Task: estimate the optB88-vdW//r2SCAN+rVV10 result for the reaction H2 → H* + H* on bare Ru(0001) (1.01 nm² cell) (remark: not checked against measurements).
Answer: ΔE, separated reactants → adsorbed products -1.04 eV

Task: estimate the RPBE//rev-vdW-DF2 result for the dissociation step *Mo(CH3)Cl2 → *MoCl2 + *CH3 on the (110) facet of Mo (remark: this method puts whole depositions too far uphill).
Answer: reaction energy E_rxn, non-interacting separate adsorbates -1.02 eV